{"compound": "hexagonal LaCl3", "space_group": "P63/m", "system": "(0001) surface, 8.8 Å film", "method": "DFT (PBEsol)", "remark": "doubtful: it includes the strain energy of another functional's geometry", "surface energy σ [J/m^2]": 0.36}
{"compound": "(10-11)-oriented rhombohedral Au4Ag surface", "space_group": "R-3m", "system": "slab thickness = 10.1 Å", "method": "DFT (PBE)", "surface energy σ [J/m^2]": 0.84}
{"compound": "(111)-oriented L12-ordered CuAu3 surface", "system": "slab thickness = 6.9 Å", "method": "DFT (PBE)", "remark": "doubtful: it includes the strain energy of another functional's geometry", "surface energy σ [J/m^2]": 1.01}
{"compound": "(10-11)-oriented AlB2-type scandium diboride surface", "system": "slab thickness = 10.7 Å", "method": "BLYP", "remark": "doubtful: it includes the strain energy of another functional's geometry", "surface energy σ [J/m^2]": 1.98}
{"compound": "MgSnN2", "space_group": "P3m1", "system": "(11-20) surface, 8.6 Å film", "method": "SevenNet-0+D3(BJ) (machine-learned potential)", "surface energy σ [J/m^2]": 1.47}
{"compound": "(010)-oriented orthorhombic YCoC2 surface", "space_group": "Amm2", "system": "slab thickness = 4.5 Å", "method": "DFT (PBE)", "surface energy σ [J/m^2]": 2.20}
{"compound": "(11-20)-oriented rhombohedral BeGeAs2 surface", "space_group": "R3m", "system": "slab thickness = 7.6 Å", "method": "PBE+D3(BJ)", "remark": "doubtful: it includes the strain energy of another functional's geometry", "surface energy σ [J/m^2]": 0.98}
{"compound": "(100)-oriented orthorhombic Cd3Se2S surface", "space_group": "Imm2", "system": "slab thickness = 8.6 Å", "method": "DFT (r2SCAN)", "remark": "doubtful: it includes the strain energy of another functional's geometry", "surface energy σ [J/m^2]": 0.37}
{"compound": "(0001)-oriented hexagonal Ru3Ga surface", "space_group": "P63/mmc", "system": "slab thickness = 8.6 Å", "method": "DFT (PBEsol)", "surface energy σ [J/m^2]": 1.95}
{"compound": "WC-type NbN", "space_group": "P-6m2", "system": "(11-20) surface, 8.9 Å film", "method": "MACE-MPA-0 (machine-learned potential)", "surface energy σ [J/m^2]": 2.39}
{"compound": "L12 FePd3", "space_group": "Pm-3m", "system": "(111) surface, 4.5 Å film", "method": "PET-OMat-S (machine-learned potential)", "surface energy σ [J/m^2]": 1.42}
{"compound": "Nb2AsP", "space_group": "Imm2", "system": "(010) surface, 5.1 Å film", "method": "DFT (PBE)", "surface energy σ [J/m^2]": 2.47}
{"compound": "monoclinic YNbO4 (yttrium niobate)", "space_group": "P2/c", "system": "(001) slab, slab thickness = 10.5 Å", "method": "SevenNet-l3i5 (machine-learned potential)", "surface energy σ [J/m^2]": 0.80}
{"compound": "(11-20)-oriented hexagonal WSiC2 surface", "space_group": "P63mc", "system": "slab thickness = 6.2 Å", "method": "DFT (r2SCAN)", "remark": "doubtful: it includes the strain energy of another functional's geometry", "surface energy σ [J/m^2]": 2.06}
{"compound": "Hf5NbN6", "space_group": "C2/m", "system": "(100) surface, 14.2 Å film", "method": "SevenNet-0 (machine-learned potential)", "surface energy σ [J/m^2]": 2.19}
{"compound": "(110)-oriented Nowotny–Juza LiCdAs surface", "system": "slab thickness = 4.5 Å", "method": "PET-MAD-S 1.6 (machine-learned potential)", "surface energy σ [J/m^2]": 0.55}
{"compound": "(11-20)-oriented rhombohedral In4NP2As surface", "space_group": "R3m", "system": "slab thickness = 6.1 Å", "method": "DFT (PBEsol)", "surface energy σ [J/m^2]": 0.59}
{"compound": "(010)-oriented beta-iron monoboride surface", "system": "slab thickness = 5.9 Å", "method": "DFT (PBE)", "surface energy σ [J/m^2]": 3.10}
{"compound": "NaGeN", "space_group": "P63mc", "system": "(11-20) surface, 4.7 Å film", "method": "DFT (PBE)", "surface energy σ [J/m^2]": 0.63}
{"compound": "orthorhombic SiO2 (silicon dioxide)", "space_group": "Pna21", "system": "(010) slab, slab thickness = 10.7 Å", "observed": "SiO2 (amorphous): mean surface energy = 0.27 J/m² (surface enthalpy)", "method": "DFT (PBE)", "surface energy σ [J/m^2]": 1.87}
{"compound": "AuIn4", "space_group": "C2/m", "system": "(100) surface, 12.1 Å film", "method": "SevenNet-0 (machine-learned potential)", "surface energy σ [J/m^2]": 0.25}
{"compound": "(010)-oriented marcasite iron ditelluride surface", "system": "slab thickness = 15.4 Å", "method": "PW91", "remark": "doubtful: it includes the strain energy of another functional's geometry", "surface energy σ [J/m^2]": 0.99}
{"compound": "alpha-Bi2Pd", "space_group": "C2/m", "system": "(001) surface, 11.2 Å film", "method": "DFT (r2SCAN)", "remark": "doubtful: it includes the strain energy of another functional's geometry", "surface energy σ [J/m^2]": 0.40}
{"compound": "(100)-oriented rutile vanadium dioxide surface", "space_group": "P42/mnm", "system": "slab thickness = 6.8 Å", "method": "PET-OMat-S (machine-learned potential)", "surface energy σ [J/m^2]": 1.04}